Calculated properties

formula; space group; theory; volume [A^3/atom]
C2F2O4Xe; No. 12; PET-MAD-S 1.6+D3(BJ) (machine-learned potential); 17